With PBEsol on r2SCAN geometries, we obtain for interstitial Bi in amorphous Ta4N5 (relaxed from the largest voids, mean over sites) (remark: the same calculation in r2SCAN missed its lab check; a learned potential made the glass; an estimate, as the glass settled further at some sites; single hops understate the barrier to diffusion) a transition-state solution energy for the easiest hop, relative to bulk bismuth of 4.68 eV. Calculations on α-Ga2O3 (R-3c) doped with F on 4.17% of the O sites (2.6×10²¹ cm⁻³) (periodic array of neutral dopants, at the undoped r2SCAN lattice, no spin-orbit coupling) with HSE06 on r2SCAN geometries (remark: not checked against measurements) yield an E_F − E_C of 1.908 eV. Calculations on the reaction Ru(EtCp)2* → Ru(cyclo[C(CHCH3)CHCHCHCH])(EtCp)* + H* on Al-terminated RuAl(100) precovered with 1.9 (EtCp) per nm² (1.61 nm² cell) with harmonic transition-state theory on optB88-vdW//rev-vdW-DF2 (remark: the same calculation in rev-vdW-DF2 missed its lab check on clean surfaces' barriers; the layer has a lower arrangement that the search missed; the layer rearranges into a higher form than its reference, and a lower one may exist; the search may have missed a lower arrangement of the layer; may be too fast, as any rise to the separated fragments isn't counted) yield a log10 of the rate constant of the forward reaction in s⁻¹ at 200 °C of -4.0, a log10 of the rate constant of the forward reaction in s⁻¹ at 300 °C of -1.1, a log10 of the rate constant of the forward reaction in s⁻¹ at 400 °C of 0.9 and a log10 γ (reaction probability per gas-phase collision with the surface, no blocking by the layer, 300 °C) of -8.9. With r2SCAN on HSE06 geometries, we obtain for palladium incorporated on the hafnium sublattice in monoclinic HfO2 (charge +1, spin 1/2, about C1 symmetry, nucleus: O with 1 Pd at 2.01 Å and 2 Hf at 2.32 to 2.33 Å, with the most spin) (remark: in a test radical the isotropic part was over 25% off the all-electron value) a Fermi contact hyperfine coupling a_iso of ¹⁷O of -94.1 MHz and an anisotropic part b of the ¹⁷O hyperfine interaction (A∥ = a_iso + 2b) of -109 MHz. With DFT-HSE06, we obtain for a pair made of phosphorus incorporated on the nitrogen sublattice and fluorine at an interstitial site in wurtzite GaN (P6_3mc, No. 186) (net spin 1 μB at charge 0 and 0 μB at charge -1) (remark: one charge is never the lowest (negative U); such values missed their lab check) an emission linewidth at 0 K for electron capture by the 0 charge state of 0.53 eV and a spectral width of the emission at T = 0 K (h⁺ capture, initial q = -1) of 0.37 eV. Calculations on molybdenum incorporated on the aluminum sublattice in wurtzite AlN (P6_3mc, No. 186) (net spin 4 μB at charge -1 and 5 μB at charge -2) with HISS (remark: such values missed their lab check) yield a vertical electron photoionization energy of the defect in charge state -2 of 1.92 eV, a vertical emission energy for recombination of a valence band hole with the defect in charge state -2 of 4.70 eV and a vertical absorption energy for exciting a valence band electron to the defect at charge -1 of 6.59 eV. Calculations on the surface reaction BH3(ads) → BH2(ads) + H(ads) on Cp-covered Mo(110) (2.3 Cp nm⁻²) (1.75 nm² cell) with r2SCAN+rVV10//rev-vdW-DF2 (remark: the same calculation in rev-vdW-DF2 missed its lab check on clean surfaces' barriers; the barrier may be too high, as the path starts above the reactants' lowest state) yield a forward barrier E_a,fwd, referenced to the adsorbed reactant of 0.53 eV and a reverse barrier referenced to the products adsorbed separately of 0.75 eV. With rev-vdW-DF2, we obtain for the reaction AlI3* + CuCl* → AlClI3* + Cu* on Al/Cu-terminated η2-CuAl(001) (axes b < c < a) (remark: the barrier may be too low, as DFT didn't follow the whole path) a stretched Cu-Cl bond length in the TS geometry (bond breaking) of 3.15 Å, a forming Al-Cl bond distance at the TS of 3.69 Å, an abs(ν_imag) at the TS, rigid slab of 27 cm-1, a net adsorbate charge at the transition state from Bader analysis of -1.37 e and a ZPE difference between transition state and initial state of -0.01 eV. Calculations on polar orthorhombic (Pca21) HfO2 with Gd on 6.25% of the cation sites and compensating vacancies on 1.56% of the O sites (clamped to the polar phase's (111) plane at +2% biaxial strain, in its own lowest orientation, one quasi-random Hf30Gd2O63 cell) with r2SCAN+rVV10 yield an effective coordination of Gd atoms of 6.4, an average bond length l_av of Gd of 2.309 Å, an effective coordination of Hf atoms of 6.5, an average bond length l_av of Hf of 2.137 Å, an effective coordination of O atoms of 3.3 and an average bond length l_av of O of 2.144 Å. With DFT-PBEsol, we obtain for Sn segregated at the Σ9 (114)[1-10] symmetric tilt grain boundary in fcc Rh (one solute atom per 1.23 nm²) (remark: the same calculation in r2SCAN missed its lab check) an impurity segregation energy from substitutional solution in bulk rhodium, energetically most favourable site (negative if bound) of -0.70 eV. Calculations on the recoil ejection of SiO2(OH)2 from the surface of Si0.5Ge0.5(100)-(2×1), with one H on each dimer atom, then modified (added O: 13.1 per nm²) (kick along the outward normal to the group SiO2(OH)2 as a whole with ligands that it shared with its neighbours, which has 1 O-Ge and 1 O-Si bonds to the surface and whose Si lies 1.80 Å below the highest atom, 1.22 nm² cell at 0 K) with r2SCAN+rVV10 on r2SCAN geometries (remark: not checked against measurements) yield an unrelaxed binding energy of SiO2(OH)2 (cost of removal as a neutral unit, all atoms fixed) of 10.53 eV. Calculations on an added S atom (bonded to 3 In at 2.47 to 2.58 Å and 1 Zn at 2.56 Å; 1.5 Å into the amorphous InGaZnO4 from the interface) at an O vacancy with added S (charge 0; 1.5 Å into the amorphous InGaZnO4 from the interface) in a stack of bilayer of a-SiO2 on top of a-InGaZnO4 with r2SCAN ΔSCF on HSE06 geometries (remark: atoms' shifts narrowly missed their lab check; one small model of the interface) yield a S 2p3/2 core level to amorphous InGaZnO4 VBM energy separation (calibrated to one measured peak) of 160.47 eV. With rev-vdW-DF2, we obtain for Sc(MeCp)3 adsorbed on Sc/Si-terminated ScSi(010) (axes c < a < b) (remark: an adsorbed state has a lower form, perhaps behind a barrier) a ΔZPVE on adsorption of -0.04 eV, a net Bader charge of the adsorbate of -0.84 e, an adsorption-induced work function change at a coverage of one adsorbate per 1.6 nm² of -0.15 eV and a maximum harmonic vibrational wavenumber of the adsorbate of 3143 cm-1. Calculations on cubic NiSi2 (Fm-3m, No. 225) (fluorite-type structure, in shear on (111) along [11-2], other stresses relaxed) with RPBE yield a true (Cauchy) shear stress when sheared by 1.4% of 0.41 GPa, a true (Cauchy) shear stress when sheared by 3.5% of 1.07 GPa, a true (Cauchy) shear stress when sheared by 7% of 2.25 GPa, a true (Cauchy) shear stress when sheared by 10.5% of 3.50 GPa, a true (Cauchy) shear stress when sheared by 14% of 5.13 GPa and a true (Cauchy) shear stress when sheared by 17.5% of 7.20 GPa. Calculations on the reaction Si-O + H2S → Si-SH + H-O of one molecule with one Si-O bond in borophosphosilicate glass with a 3:2:14 molar ratio of boron to phosphorus to silicon (model composition Si28B6P4O75) (at one 1.66 Å bond picked for a low transition state, with the attacked Si bonded to 4 O, and the leaving O to 1 P and 1 Si at an angle of 123° to the bond, before the molecule comes) with r2SCAN+rVV10 (remark: the glass is a bond-switching model) yield a Bader effective charge of the Si being attacked of 3.26 e and a Bader charge of the leaving oxygen of -1.59 e. Calculations on a pair made of zinc incorporated on the gallium sublattice and an oxygen monovacancy in β-Ga2O3 (C2/m, No. 12) (charge -1, on the O site with 3 Ga at 1.84 to 1.94 Å and the Ga site with 6 O at 1.94 to 2.07 Å, atom: Ga with 3 O at 1.89 to 1.94 Å and 1 Ga at 2.49 Å, 1.6 Å from the defect) with PBEsol ΔSCF on r2SCAN geometries (remark: such values missed their lab check, which had only other elements) yield a Ga 2p BE shift referenced to the same crystallographic site in the pristine host of -0.65 eV and a Ga 2p binding energy minus its site-averaged value in the defect-free lattice of -0.58 eV. With rev-vdW-DF2 on r2SCAN+rVV10 geometries, we obtain for the reaction Si-O + H2 → Si-H + H-O of one molecule with one Si-O bond in amorphous Si44O66 (SiOₓ, x = 1.5) (mean over 3 typical bonds) (remark: barely checked against measurements; the glass is a bond-switching model; probably about 0.2 eV too low, to judge by coupled cluster on molecules; at some sites the attacked bond doesn't fully break; at some sites a higher saddle may lie on the way) a reaction barrier measured from the free molecule and the empty glass of 2.59 eV and an E_act with respect to the molecule's most favorable state next to the bond of 2.53 eV. Calculations on a cluster of 5 In atoms on a single layer of 1T-PtSe2 (unreacted with the surface) with DFT-PBEsol (remark: the same calculation in r2SCAN+rVV10 missed its lab check) yield a ΔE(upright or heaped − flat-lying) of 0.40 eV. Calculations on Ni(acac)2/O3 thermal ALD of Ni on the Ni(111) substrate with an extra H2 step ending each cycle (doses: 10 Pa for 2 s then 100 Pa for 10 s then 100 Pa for 10 s, with 5 s purges, acac: acetylacetonate) with a mean-field microkinetic model on r2SCAN+rVV10//rev-vdW-DF2 (worse than guessing on published processes) (remark: this model missed its lab check; the model has no sink for the precursor's carbon, so any that stays limits growth) yield a minimum ALD-window substrate temperature (50–400 °C scanned) of 125 °C. Calculations on a complex of one nitrogen vacancy and 2 hydrogen atoms near the interface of Si3N4 on the polar surfaces of Al0.25Ga0.75N (1.2 Å into the amorphous Si3N4 from interface 1, the metal face, (0001), of Al0.25Ga0.75N against Si3N4) with DFT-HSE06 (remark: one site in one model; a metastable level; this method missed its lab check) yield a trap energy E_T − E_V for the 0/-1 transition, with respect to the Al0.25Ga0.75N valence band of 3.03 eV. Calculations on one Ar atom in amorphous La2Si2O7 network (at one cell's bottleneck, in a ring of 2 La, 2 Si and 4 O atoms, centred 1.89 Å from the nearest atom of the undisturbed glass, closest contact Ar to O 2.49 Å) with r2SCAN on r2SCAN+rVV10 geometries (remark: not checked against measurements; a learned potential made the glass; bonds of the glass change) yield an energy barrier for permeation from the gas phase to the highest saddle point on the most favourable path through the glass of 3.12 eV and an overall diffusion barrier along the optimal minimum-energy path (MEP) through the glass, referenced to the lowest-energy site of 2.42 eV. Calculations on the band of the torsion of SiH bonded to Si (mixed with the bend of H bonded to two Si; one mode per cell) at the reacting site after the step SiH2Cl* → SiH* + HCl(g) (at two bonded surface atoms (Si-SiH2Cl and Si-H)) on Si(110) covered with hydrogen except at the reacting site (1.3 nm² cell) with r2SCAN+rVV10 (remark: not checked against measurements; the product may have lower forms) yield an IR intensity per cell with the field normal to the surface of 1.2 km/mol. Calculations on bismuth incorporated on the sulfur sublattice in hexagonal CdS (with the pure elements as reservoirs) with r2SCAN+rVV10 with HSE06 band edges (remark: not checked against measurements) yield a formation energy for E_F in the middle of the band gap of 3.34 eV and a ground-state defect charge for E_F − E_V = E_g/2 of 0.00 e. Calculations on a Ge dangling bond back-bonded to three O atoms near the GeO2/Ge(111) interface (5.9 Å into the amorphous GeO2 from interface 2) with DFT-HSE06 (remark: one site in one model; its depth differs with its charge; this method missed its lab check; includes rebonding) yield a ΔQ between the relaxed geometries of charge states +1 and 0 of 14.1 amu^½ Å. With r2SCAN + Landauer transport, we obtain for the Σ7 (321)[-111] symmetric tilt grain boundary in rock-salt HfN (remark: this method missed its lab check on pure metals' clean boundaries; may not be converged) a resistance–area product (RA) of 1.61 fΩ m², a mean electron reflectance of 65.0 % and a G/A (Landauer) of 0.4035 ×10¹⁵ S/m². With r2SCAN+rVV10, we obtain for Pd_1 on Re(0001) a distance to the closest Re atom at the energetically most favorable site of 2.58 Å, a z_ad − z_top(clean) at the lowest-energy site of 2.03 Å, a Bader charge at the most stable site of -0.32 e, an adatom local spin magnetic moment, magnitude, by Hirshfeld analysis at the energetically most favourable site of 0.00 Bohr magnetons and an energy in the hcp hollow less that in the fcc hollow of -0.330 eV. Calculations on a pair made of germanium incorporated on the zirconium sublattice and an oxygen monovacancy in m-ZrO2 (charge +1, spin 1/2, on the O site with 3 Zr at a mean 2.09 Å, about C1 symmetry, nucleus: O with 1 Ge at 2.09 Å and 3 Zr at 2.15 to 2.29 Å, 2.09 Å from the atom with the most spin) with DFT-HSE06 (remark: this charge is never the stable one) yield a site-projected net spin of p character (PAW sphere) of 0.079 electrons. Calculations on an O atom (bonded to 3 Ga; to 1 In and 2 Ga without the defect; 3.00 Å from the defect) at an O vacancy (charge 0; the missing O was bonded to 3 Ga; nearest metals Ga at 1.5 Å, Ga at 1.5 Å, Ga at 2.4 Å, Ga at 3.0 Å and Ga at 3.0 Å) in amorphous indium gallium oxide with an atomic In:Ga ratio of 1:2 with HSE06 on r2SCAN geometries (remark: such values missed their lab check; a learned potential made the glass) yield a NQCC C_Q for ¹⁷O of -5.58 MHz. With DFT-r2SCAN, we obtain for cobalt at an interstitial site in monoclinic Al7BN8 (Cm, No. 8) (an ordered alloy) (remark: a lower state may be missing) an unpaired electron count at charge +3 of 0.0, an unpaired electron count at charge +1 of 2, an unpaired electron count at charge 0 of 1, an unpaired electron count at charge -1 of 0.0, a Co local moment for q = +1 (PAW sphere) of 1.76 Bohr magnetons and a Co local moment for q = 0 (PAW sphere) of 1.02 Bohr magnetons. Calculations on an O atom (bonded to 1 In, 1 Ga and 1 Zn; 3.58 Å from the defect) at an O vacancy holding one H (charge +1; as H on metal; the missing O was bonded to 2 In, 1 Ga and 1 Zn; nearest metals Ga at 1.9 Å, In at 2.3 Å, Zn at 2.5 Å, In at 2.7 Å and In at 3.9 Å) in amorphous In-Ga-Zn oxide (In:Ga:Zn = 4:1:1) with HSE06 on r2SCAN geometries (remark: such values missed their lab check; a learned potential made the glass) yield a NQCC C_Q for ¹⁷O of 5.04 MHz. With DFT-r2SCAN, we obtain for cleavage through a sheet of interstitial Li in the (111) plane of C (Fd-3m) (4.56 Li per nm² or 1 per 4 primitive cells of the plane, neutral cell, cut between atomic planes 1.54 Å apart, with Li on the relaxed surface after cleaving) (remark: may depend on the slab's thickness; on a k-mesh that may miss the band edges) a computed slab band gap including surface states of 0.00 eV. Calculations on an O atom (bonded to 4 In at 2.08 to 2.48 Å) in amorphous indium gallium oxide with an atomic In:Ga ratio of 3:1 (defect-free, quenched sample 5) with r2SCAN with semicore states (remark: such values missed their lab check; a learned potential made the glass) yield a NQCC C_Q for ¹⁷O of 3.18 MHz.